Simulation summary

crystal & symmetry & system & theory & result \\
\hline
Y3Pd2Sn3 & P31m & Pt substituting for Pd, 1 in 6 & HSE06 & substitution energy -0.52 eV \\
tetragonal LaRhSb$_{2}$ & P4/nmm & - & r²SCAN & volume 25.3 Å³ per atom \\
triclinic As$_{3}$Ga$_{7}$N$_{2}$P$_{2}$ & P1 & O$_{\mathrm{N}}$ center (site 2 of 2), on 1 of 4 sublattice sites & r²SCAN & calculated widest gap near the Fermi level 0.761 eV; calculated gap between filled and empty levels 0.000 eV \\
orthorhombic Ge$_{2}$Rh$_{5}$Si(100) surface & Pbam & 13.4 Å slab & HSE06 & work function 4.56 eV \\